Relaxed structures from a DFT study of an As vacancy near the interface of pseudomorphic Al0.25Ga0.75As on GaAs(001)

They can include metastable forms and reference structures, such as a clean host or a free molecule. Learned potentials proposed many of the starting structures, and made any amorphous part.

A periodic cell (Al24As191Ga168, charge +2, net moment 1 μB), relaxed in HSE06:
383
Lattice="11.3359 11.3359 0 -11.3359 11.3359 0 0 0 34.0223" pbc="T T T"
As 1.415 1.415 0.692
As -1.416 4.252 0.691
As 4.252 4.252 0.691
As -4.253 7.084 0.691
As 1.415 7.084 0.69
As 7.084 7.084 0.691
As -7.085 9.921 0.692
As -1.417 9.921 0.69
As 4.252 9.921 0.69
As 9.92 9.92 0.692
As -4.253 12.753 0.691
As 1.415 12.753 0.69
As 7.084 12.752 0.691
As -1.417 15.589 0.691
As 4.252 15.589 0.691
As 1.415 18.421 0.692
Ga -0.001 2.834 2.107
Ga -2.835 5.668 2.106
Ga 2.833 5.668 2.106
Ga -5.669 8.502 2.107
Ga -0.001 8.502 2.105
Ga 5.668 8.502 2.106
Ga -8.503 11.336 2.109
Ga -2.835 11.337 2.106
Ga 2.834 11.337 2.105
Ga 8.502 11.337 2.107
Ga -5.669 14.17 2.108
Ga -0.001 14.171 2.106
Ga 5.668 14.171 2.106
Ga -2.834 17.005 2.107
Ga 2.834 17.005 2.107
Ga 0 19.839 2.109
As -1.417 1.416 3.527
As -4.252 4.252 3.527
As 1.417 4.251 3.525
As -7.085 7.085 3.527
As -1.417 7.085 3.525
As 4.252 7.084 3.525
As -9.92 9.92 3.53
As -4.253 9.921 3.526
As 1.416 9.92 3.524
As 7.085 9.919 3.525
As -7.085 12.753 3.528
As -1.418 12.754 3.525
As 4.251 12.753 3.525
As -4.252 15.588 3.527
As 1.415 15.589 3.526
As -1.417 18.421 3.528
Ga -0.002 0.001 4.942
Ga -2.835 2.834 4.937
Ga 2.833 2.835 4.939
Ga -5.668 5.669 4.938
Ga -0.002 5.667 4.935
Ga 5.667 5.669 4.939
Ga -8.502 8.502 4.941
Ga -2.836 8.501 4.934
Ga 2.833 8.502 4.933
Ga 8.501 8.503 4.939
Ga -5.668 11.336 4.94
Ga -0.001 11.337 4.934
Ga 5.669 11.338 4.935
Ga -2.835 14.171 4.938
Ga 2.834 14.173 4.934
Ga 0 17.005 4.94
As 1.418 1.419 6.362
As -1.417 4.251 6.359
As 4.252 4.251 6.361
As -4.251 7.087 6.359
As 1.418 7.083 6.355
As 7.085 7.085 6.361
As -7.085 9.92 6.362
As -1.42 9.921 6.355
As 4.252 9.918 6.355
As 9.917 9.918 6.362
As -4.252 12.755 6.36
As 1.415 12.756 6.355
As 7.084 12.753 6.359
As -1.419 15.588 6.36
As 4.249 15.587 6.359
As 1.416 18.421 6.362
Ga -0.003 2.833 7.771
Ga -2.838 5.665 7.766
Ga 2.832 5.668 7.767
Ga -5.669 8.5 7.771
Ga -0.006 8.497 7.756
Ga 5.668 8.504 7.767
Ga -8.503 11.336 7.773
Ga -2.835 11.336 7.767
Ga 2.839 11.342 7.756
Ga 8.502 11.339 7.772
Ga -5.669 14.17 7.774
Ga 0 14.172 7.767
Ga 5.67 14.174 7.766
Ga -2.834 17.005 7.774
Ga 2.836 17.006 7.771
Ga 0 19.839 7.773
As -1.416 1.416 9.195
As 1.422 4.249 9.194
As -4.252 4.252 9.193
As -7.087 7.087 9.195
As -1.417 7.086 9.191
As 4.254 7.081 9.191
As -9.919 9.92 9.193
As -4.253 9.925 9.195
As 1.416 9.92 9.173
As 7.086 9.914 9.195
As -7.085 12.754 9.195
As -1.422 12.758 9.191
As 4.249 12.753 9.191
As -4.252 15.588 9.196
As 1.411 15.59 9.194
As -1.418 18.422 9.195
Ga -2.835 2.834 10.6
Ga -5.668 5.669 10.601
Ga -0.015 5.653 10.594
Ga 5.669 5.667 10.611
Ga -8.504 8.505 10.606
Ga -2.849 8.488 10.595
Ga 2.828 8.508 10.573
Ga -11.334 11.334 10.606
Ga -5.675 11.335 10.61
Ga 0.004 11.332 10.573
Ga 5.682 11.351 10.595
Ga -8.504 14.164 10.61
Ga -2.836 14.172 10.611
Ga 2.848 14.187 10.594
Ga 0.001 17.012 10.61
Ga -2.828 19.84 10.611
As -1.416 4.246 12.033
As -4.256 7.087 12.033
As 1.45 7.073 12.021
As -7.09 9.921 12.03
As 4.261 9.886 12.023
As -1.429 9.953 12.021
As -9.918 12.749 12.03
As -4.256 12.757 12.029
As 1.383 12.767 12.02
As 7.089 12.752 12.033
As -7.082 15.583 12.029
As -1.421 15.592 12.029
As 4.249 15.593 12.033
As -4.248 18.419 12.029
As 1.415 18.426 12.03
As -1.413 21.254 12.03
Ga -0.161 8.342 13.291
Ga 2.992 11.499 13.291
Ga -0.003 2.82 13.443
Ga -2.849 5.654 13.431
Ga -5.683 8.5 13.443
Ga -8.506 11.333 13.45
Ga 8.516 11.339 13.443
Ga 5.682 14.185 13.431
Ga 2.836 17.019 13.443
Ga 0.003 19.842 13.45
Ga 2.828 5.631 13.456
Ga 5.704 8.508 13.456
Ga -2.871 11.332 13.456
Ga -5.674 14.165 13.453
Ga 0.004 14.208 13.456
Ga -2.829 17.01 13.453
As 4.262 7.073 14.838
As -1.429 12.765 14.838
As -1.415 1.414 14.871
As 1.417 4.229 14.87
As -4.251 4.251 14.879
As -7.089 7.089 14.871
As -1.431 7.072 14.902
As -9.919 9.919 14.87
As -4.273 9.919 14.87
As 7.106 9.919 14.87
As -7.089 12.75 14.868
As 4.263 12.767 14.902
As -4.251 15.587 14.861
As 1.417 15.609 14.87
As -1.414 18.425 14.868
Ga -2.829 2.829 16.287
Ga 0.004 5.63 16.283
Ga -5.674 5.674 16.286
Ga -8.506 8.506 16.291
Ga -2.871 8.508 16.285
Ga -11.333 11.333 16.289
Ga -5.683 11.339 16.296
Ga 5.705 11.331 16.283
Ga -8.5 14.155 16.298
Ga -2.847 14.184 16.309
Ga 2.829 14.208 16.285
Ga -5.655 16.99 16.308
Ga -0.003 17.019 16.296
Ga -2.82 19.836 16.298
Ga -0.151 11.49 16.442
Ga 2.992 8.342 16.451
As -1.42 4.247 17.711
As -4.256 7.082 17.71
As 1.382 7.072 17.719
As -7.089 9.919 17.71
As -1.427 9.887 17.716
As 4.262 9.954 17.718
As -9.921 12.748 17.71
As -4.256 12.751 17.706
As 1.449 12.765 17.718
As 7.088 12.756 17.711
As -7.086 15.583 17.707
As -1.416 15.593 17.706
As 4.254 15.593 17.711
As -4.247 18.422 17.707
As 1.417 18.426 17.71
As -1.412 21.257 17.71
Ga 0.001 2.827 19.129
Ga -2.836 5.667 19.129
Ga 2.848 5.652 19.145
Ga -5.675 8.504 19.129
Ga 5.683 8.488 19.145
Ga -8.504 11.334 19.133
Ga 8.508 11.335 19.129
Ga -2.848 11.351 19.144
Ga -5.668 14.17 19.139
Ga -0.015 14.185 19.144
Ga 5.669 14.172 19.129
Ga -2.834 17.004 19.139
Ga 2.832 17.012 19.129
Ga 0.002 19.841 19.133
Ga 0.004 8.508 19.166
Ga 2.828 11.333 19.166
As -1.417 1.417 20.546
As 1.41 4.249 20.547
As -4.252 4.252 20.545
As -7.084 7.085 20.547
As -1.421 7.081 20.55
As 4.25 7.086 20.55
As -9.92 9.92 20.548
As -4.253 9.915 20.546
As 7.086 9.926 20.547
As -7.085 12.751 20.546
As -1.416 12.752 20.55
As 4.255 12.757 20.55
As -4.252 15.588 20.548
As 1.421 15.59 20.546
As -1.415 18.422 20.546
As 1.416 9.92 20.567
Al 0 0 21.964
Ga -2.834 2.834 21.968
Al -5.669 5.669 21.964
Al 0 5.668 21.97
Ga -8.503 8.503 21.969
Ga -2.835 8.503 21.975
Ga 2.839 8.497 21.986
Al -5.668 11.338 21.965
Al -0.005 11.341 21.98
Al 5.668 11.336 21.969
Ga -8.5 14.169 21.971
Ga -2.838 14.174 21.976
Ga 2.832 14.172 21.975
Al -5.666 17.002 21.97
Al -0.003 17.005 21.966
Ga -2.833 19.836 21.971
As 1.413 1.415 23.376
As -1.416 4.254 23.377
As 4.253 4.254 23.379
As -4.255 7.081 23.378
As 1.413 7.08 23.383
As 7.082 7.084 23.379
As -7.081 9.921 23.376
As -1.417 9.921 23.383
As 4.255 9.924 23.383
As 9.92 9.923 23.376
As -4.254 12.75 23.379
As 1.415 12.753 23.383
As 7.082 12.752 23.377
As -1.414 15.59 23.379
As 4.254 15.591 23.378
As 1.415 18.418 23.376
Ga 0 2.834 24.801
Ga -2.834 5.668 24.802
Ga 2.835 5.666 24.806
Ga -5.669 8.503 24.801
Ga -0.001 8.502 24.807
Ga 5.67 8.501 24.806
Ga -8.501 11.337 24.799
Ga -2.836 11.337 24.806
Ga 2.833 11.337 24.807
Ga 8.501 11.336 24.801
Ga -5.668 14.171 24.802
Ga -0.001 14.172 24.806
Ga 5.668 14.17 24.802
Ga -2.835 17.004 24.802
Ga 2.833 17.005 24.801
Ga -0.001 19.837 24.799
As -1.416 1.416 26.215
As -4.253 4.253 26.216
As 1.414 4.252 26.217
As -7.083 7.084 26.215
As -1.416 7.083 26.218
As 4.252 7.084 26.218
As -9.921 9.921 26.213
As -4.254 9.92 26.217
As 1.415 9.921 26.219
As 7.084 9.922 26.217
As -7.084 12.751 26.215
As -1.416 12.752 26.218
As 4.253 12.753 26.218
As -4.253 15.589 26.216
As 1.416 15.59 26.217
As -1.415 18.42 26.215
Al 0 0 27.631
Ga -2.834 2.834 27.634
Ga 2.834 2.834 27.635
Al -5.669 5.669 27.633
Al 0 5.668 27.634
Al 5.668 5.668 27.634
Ga -8.503 8.503 27.633
Ga -2.835 8.502 27.636
Ga 2.834 8.502 27.637
Ga 8.502 8.502 27.635
Al -5.669 11.337 27.633
Al -0.001 11.337 27.636
Al 5.668 11.336 27.634
Ga -2.835 14.171 27.636
Ga 2.833 14.171 27.636
Al -0.001 17.005 27.633
As 1.414 1.414 29.045
As -1.416 4.253 29.046
As 4.253 4.253 29.046
As -4.254 7.083 29.046
As 1.414 7.083 29.047
As 7.083 7.083 29.046
As -7.084 9.921 29.045
As -1.416 9.921 29.047
As 4.253 9.922 29.047
As 9.921 9.922 29.045
As -4.254 12.751 29.046
As 1.414 12.752 29.047
As 7.083 12.752 29.046
As -1.415 15.59 29.046
As 4.253 15.59 29.046
As 1.415 18.42 29.045
Ga 0 2.834 30.465
Ga -2.835 5.668 30.466
Ga 2.834 5.668 30.466
Ga -5.669 8.503 30.465
Ga -0.001 8.502 30.466
Ga 5.668 8.502 30.466
Ga -8.503 11.336 30.465
Ga -2.835 11.337 30.466
Ga 2.834 11.337 30.466
Ga 8.502 11.336 30.465
Ga -5.669 14.17 30.466
Ga -0.001 14.171 30.466
Ga 5.668 14.171 30.466
Ga -2.834 17.005 30.466
Ga 2.833 17.005 30.465
Ga 0 19.839 30.465
As -1.415 1.415 31.884
As -4.254 4.254 31.884
As 1.414 4.253 31.884
As -7.083 7.084 31.884
As -1.415 7.083 31.884
As 4.253 7.083 31.884
As -9.922 9.922 31.884
As -4.255 9.922 31.884
As 1.414 9.922 31.884
As 7.083 9.922 31.884
As -7.083 12.751 31.884
As -1.415 12.752 31.884
As 4.253 12.752 31.884
As -4.254 15.59 31.883
As 1.414 15.591 31.884
As -1.415 18.42 31.884
Al 0 0 33.299
Ga -2.834 2.834 33.296
Ga 2.833 2.834 33.297
Al -5.669 5.669 33.298
Al -0.001 5.668 33.298
Al 5.668 5.668 33.298
Ga -8.503 8.503 33.297
Ga -2.835 8.502 33.296
Ga 2.834 8.502 33.295
Ga 8.502 8.503 33.297
Al -5.669 11.336 33.299
Al -0.001 11.337 33.298
Al 5.668 11.337 33.298
Ga -2.835 14.171 33.296
Ga 2.834 14.171 33.296
Al 0 17.005 33.299

A periodic cell (Al24As191Ga168, charge +1), relaxed in HSE06:
383
Lattice="11.3359 11.3359 0 -11.3359 11.3359 0 0 0 34.0223" pbc="T T T"
As 1.414 1.421 0.696
As -1.416 4.257 0.694
As 4.25 4.257 0.695
As -4.254 7.089 0.695
As 1.414 7.088 0.693
As 7.083 7.089 0.696
As -7.086 9.927 0.698
As -1.418 9.925 0.694
As 4.252 9.925 0.694
As 9.921 9.926 0.699
As -4.256 12.758 0.697
As 1.414 12.757 0.695
As 7.084 12.757 0.696
As -1.418 15.595 0.697
As 4.252 15.595 0.698
As 1.414 18.429 0.702
Ga 0 2.842 2.114
Ga -2.833 5.676 2.113
Ga 2.833 5.675 2.112
Ga -5.668 8.51 2.115
Ga 0 8.509 2.111
Ga 5.667 8.509 2.114
Ga -8.503 11.345 2.118
Ga -2.835 11.343 2.113
Ga 2.834 11.343 2.112
Ga 8.503 11.345 2.116
Ga -5.67 14.178 2.117
Ga 0 14.177 2.114
Ga 5.67 14.179 2.116
Ga -2.836 17.012 2.118
Ga 2.835 17.013 2.118
Ga 0 19.85 2.124
As -1.416 1.429 3.536
As -4.249 4.263 3.536
As 1.415 4.262 3.534
As -7.083 7.095 3.538
As -1.417 7.094 3.532
As 4.249 7.093 3.532
As -9.92 9.937 3.546
As -4.253 9.929 3.534
As 1.415 9.928 3.531
As 7.083 9.929 3.533
As -7.088 12.764 3.539
As -1.419 12.762 3.533
As 4.251 12.761 3.533
As -4.256 15.598 3.538
As 1.415 15.596 3.534
As -1.42 18.431 3.539
Ga 0.001 5.682 4.949
Ga -2.833 8.514 4.947
Ga 2.831 8.512 4.946
Ga -0.002 11.345 4.946
Ga 5.669 11.347 4.948
Ga -2.837 14.179 4.949
Ga 2.835 14.181 4.947
Ga 0 0.025 4.963
Ga 2.831 2.849 4.954
Ga -2.828 2.85 4.953
Ga -5.661 5.683 4.954
Ga 5.662 5.68 4.954
Ga -8.497 8.516 4.955
Ga 8.497 8.514 4.954
Ga -5.669 11.347 4.951
Ga -0.001 17.013 4.951
As 1.411 1.452 6.389
As -1.414 4.272 6.376
As 4.242 4.269 6.377
As -4.244 7.101 6.377
As 1.416 7.099 6.37
As 7.075 7.1 6.376
As -7.08 9.933 6.378
As -1.419 9.933 6.369
As 4.248 9.931 6.367
As 9.919 9.932 6.372
As -4.255 12.766 6.371
As 1.416 12.764 6.366
As 7.088 12.765 6.367
As -1.421 15.598 6.37
As 4.253 15.599 6.367
As 1.417 18.433 6.369
Ga 0.006 2.885 7.818
Ga -2.823 5.69 7.795
Ga 2.825 5.686 7.797
Ga -5.655 8.52 7.796
Ga -0.002 8.518 7.782
Ga 5.654 8.517 7.792
Ga -2.839 11.347 7.785
Ga 2.833 11.348 7.778
Ga -8.506 11.354 7.783
Ga 8.509 11.357 7.784
Ga -5.675 14.183 7.784
Ga -0.004 14.177 7.781
Ga 5.678 14.189 7.779
Ga -2.84 17.016 7.783
Ga 2.841 17.021 7.78
Ga 0 19.849 7.785
As -1.41 1.437 9.208
As -4.244 4.268 9.204
As -7.081 7.099 9.204
As -1.409 7.115 9.224
As 4.232 7.108 9.224
As -9.918 9.929 9.201
As -4.237 9.936 9.226
As 1.415 9.935 9.203
As 7.093 9.927 9.2
As -7.099 12.774 9.203
As -1.425 12.768 9.205
As 4.256 12.766 9.195
As -4.261 15.604 9.203
As 1.413 15.604 9.194
As -1.418 18.428 9.202
As 1.404 4.325 9.264
Ga 0.006 0.012 10.616
Ga -2.814 2.867 10.617
Ga 2.824 2.859 10.622
Ga -5.657 5.688 10.616
Ga 5.654 5.68 10.62
Ga -8.503 8.511 10.618
Ga 2.784 8.5 10.642
Ga 8.508 8.51 10.62
Ga -5.687 11.349 10.612
Ga -0.03 11.321 10.609
Ga 5.698 11.37 10.6
Ga -2.85 14.181 10.616
Ga 2.853 14.205 10.594
Ga -0.003 17.013 10.62
Ga 0.009 5.783 10.717
Ga -2.812 8.521 10.654
As 1.417 1.429 12.038
As 4.226 4.285 12.046
As -4.25 7.104 12.046
As 7.087 7.088 12.035
As -7.09 9.926 12.037
As 4.279 9.897 12.019
As -4.291 12.783 12.024
As 1.375 12.791 12.005
As 7.107 12.772 12.036
As -1.422 15.589 12.031
As 4.258 15.604 12.035
As 1.417 18.425 12.034
As -1.406 21.26 12.033
As -1.404 4.283 12.053
As -1.399 9.946 12.098
As 1.358 7.279 12.219
Ga 3.061 11.585 13.215
Ga 2.782 5.701 13.439
Ga -2.875 11.372 13.425
Ga 8.529 11.351 13.444
Ga 5.708 14.211 13.436
Ga 0.003 2.844 13.455
Ga -2.807 5.716 13.454
Ga -5.673 8.515 13.461
Ga 5.713 8.519 13.469
Ga -8.507 11.341 13.451
Ga -5.697 14.189 13.455
Ga -0.03 14.182 13.478
Ga -2.832 17.005 13.454
Ga 2.831 17.011 13.453
Ga 0.005 19.841 13.453
Ga 0.061 8.872 13.818
As 4.287 7.056 14.842
As -1.408 1.425 14.875
As -4.227 4.28 14.878
As 1.419 4.256 14.876
As -1.397 7.147 14.889
As -9.917 9.919 14.871
As -4.248 9.919 14.871
As 7.129 9.919 14.871
As -1.396 12.692 14.854
As -7.091 12.753 14.872
As 4.286 12.782 14.899
As -4.227 15.559 14.864
As 1.419 15.583 14.865
As -1.408 18.415 14.866
As 4.245 18.422 14.869
Ga 0.061 10.965 15.924
Ga -2.832 2.834 16.288
Ga -0.03 5.657 16.263
Ga -2.876 8.467 16.318
Ga -11.331 11.334 16.287
Ga -5.674 11.324 16.28
Ga 5.713 11.32 16.271
Ga -2.807 14.123 16.288
Ga 2.782 14.139 16.303
Ga -8.505 14.164 16.289
Ga -5.627 16.963 16.306
Ga 0.004 16.995 16.286
Ga 5.639 16.986 16.285
Ga -2.807 19.825 16.297
Ga 2.829 19.834 16.291
Ga 3.064 8.248 16.532
As 1.357 12.56 17.521
As -1.399 9.893 17.644
As -1.422 4.25 17.71
As 1.374 7.046 17.737
As -4.293 7.056 17.718
As -7.09 9.914 17.704
As 4.28 9.943 17.723
As -9.92 12.75 17.707
As -4.251 12.734 17.695
As 7.085 12.751 17.706
As -7.077 15.572 17.706
As -1.404 15.557 17.687
As 4.226 15.555 17.695
As -4.228 18.402 17.706
As 1.416 18.41 17.703
As -1.406 21.252 17.708
Ga 0.008 14.055 19.022
Ga -0.003 2.826 19.121
Ga 2.853 5.633 19.147
Ga -2.852 5.658 19.125
Ga -5.687 8.49 19.129
Ga -0.031 8.517 19.133
Ga 5.699 8.469 19.142
Ga -8.503 11.328 19.123
Ga -2.812 11.318 19.086
Ga 2.784 11.339 19.099
Ga 8.508 11.329 19.12
Ga -5.657 14.15 19.125
Ga 5.653 14.159 19.121
Ga -2.813 16.972 19.125
Ga 2.823 16.98 19.119
Ga 0.006 19.827 19.125
As 1.412 4.236 20.549
As -1.424 7.07 20.539
As 4.256 7.073 20.547
As -4.239 9.905 20.517
As 1.414 9.905 20.54
As 7.092 9.913 20.543
As -7.08 12.739 20.54
As -1.408 12.722 20.519
As 4.232 12.729 20.518
As 9.918 12.746 20.541
As 1.4 15.514 20.478
As -4.245 15.572 20.539
As 7.073 15.572 20.54
As -1.408 18.401 20.536
As 4.238 18.4 20.54
As 1.417 21.247 20.542
Al -5.656 11.319 21.944
Al 5.654 11.322 21.947
Ga -2.822 14.149 21.948
Ga 2.824 14.153 21.945
Al 0.007 16.954 21.922
Al -0.004 5.662 21.959
Ga -2.84 8.492 21.958
Ga 2.832 8.492 21.965
Al -0.002 11.321 21.958
Ga -8.495 14.154 21.964
Ga 8.495 14.159 21.96
Al -5.659 16.987 21.96
Al 5.66 16.992 21.956
Ga -2.826 19.818 21.959
Ga 2.829 19.822 21.96
Al 0 22.662 21.955
As -1.419 4.244 23.369
As -4.258 7.071 23.369
As 1.413 7.073 23.373
As -7.078 9.908 23.361
As -1.417 9.908 23.371
As 4.251 9.911 23.373
As -9.922 12.74 23.371
As -4.247 12.736 23.363
As 1.412 12.737 23.369
As 7.072 12.737 23.363
As -7.08 15.579 23.372
As -1.411 15.571 23.363
As 4.244 15.572 23.362
As -4.251 18.408 23.372
As 1.408 18.386 23.351
As -1.415 21.246 23.368
Ga -0.001 2.826 24.791
Ga -2.837 5.66 24.792
Ga 2.835 5.659 24.795
Ga -5.67 8.493 24.792
Ga -0.002 8.494 24.796
Ga 5.669 8.492 24.794
Ga -8.497 11.324 24.787
Ga -2.833 11.326 24.794
Ga 2.831 11.328 24.795
Ga 8.496 11.325 24.788
Ga -5.662 14.157 24.789
Ga 0.001 14.158 24.794
Ga 5.661 14.159 24.789
Ga -2.829 16.989 24.788
Ga 2.83 16.99 24.788
Ga 0 19.815 24.78
As 1.413 4.245 26.21
As -1.418 7.075 26.212
As 4.252 7.076 26.212
As -4.255 9.912 26.21
As 1.413 9.914 26.213
As 7.081 9.913 26.211
As -7.082 12.742 26.206
As -1.416 12.743 26.212
As 4.25 12.743 26.212
As 9.916 12.742 26.205
As -4.251 15.58 26.208
As 1.413 15.58 26.211
As 7.078 15.58 26.206
As -1.415 18.408 26.208
As 4.249 18.409 26.206
As 1.414 21.241 26.198
Al -0.001 5.662 27.628
Ga -2.835 8.497 27.63
Ga 2.834 8.497 27.631
Al -5.668 11.33 27.627
Al -0.001 11.331 27.631
Al 5.667 11.33 27.629
Ga -8.501 14.163 27.625
Ga -2.833 14.164 27.63
Ga 2.833 14.165 27.631
Ga 8.5 14.164 27.625
Al -5.666 16.997 27.626
Al 0 16.997 27.628
Al 5.665 16.998 27.625
Ga -2.833 19.831 27.627
Ga 2.833 19.83 27.625
Al 0 22.661 27.618
As -1.418 4.248 29.041
As -4.257 7.079 29.042
As 1.413 7.079 29.044
As -7.086 9.916 29.041
As -1.417 9.917 29.045
As 4.252 9.918 29.045
As -9.923 12.744 29.037
As -4.255 12.747 29.043
As 1.413 12.748 29.046
As 7.081 12.748 29.043
As -7.083 15.584 29.041
As -1.416 15.586 29.045
As 4.251 15.586 29.044
As -4.253 18.415 29.043
As 1.413 18.415 29.043
As -1.415 21.253 29.04
Ga 0 2.83 30.46
Ga -2.835 5.666 30.462
Ga 2.835 5.665 30.463
Ga -5.67 8.5 30.464
Ga -0.001 8.5 30.465
Ga 5.669 8.5 30.464
Ga -8.503 11.333 30.462
Ga -2.835 11.335 30.465
Ga 2.834 11.335 30.466
Ga 8.503 11.334 30.462
Ga -5.668 14.168 30.464
Ga 0 14.17 30.467
Ga 5.668 14.169 30.464
Ga -2.833 17.003 30.466
Ga 2.833 17.003 30.465
Ga 0 19.837 30.464
As -1.415 1.414 31.883
As -4.255 4.254 31.884
As 1.413 4.252 31.881
As -7.085 7.084 31.886
As -1.417 7.083 31.883
As 4.253 7.083 31.883
As -9.923 9.922 31.884
As -4.257 9.922 31.884
As 1.413 9.922 31.884
As 7.083 9.922 31.884
As -7.085 12.75 31.883
As -1.417 12.752 31.886
As 4.253 12.752 31.885
As -4.255 15.59 31.884
As 1.413 15.592 31.888
As -1.415 18.42 31.886
Al 0 0.003 33.302
Ga -2.833 2.837 33.298
Ga 2.833 2.836 33.298
Al -5.668 5.671 33.301
Al 0 5.67 33.298
Al 5.668 5.671 33.301
Ga -8.503 8.506 33.302
Ga -2.835 8.505 33.298
Ga 2.834 8.504 33.298
Ga 8.503 8.506 33.301
Al -5.67 11.339 33.302
Al 0 11.339 33.301
Al 5.669 11.339 33.301
Ga -2.835 14.174 33.301
Ga 2.835 14.174 33.301
Al 0 17.01 33.306
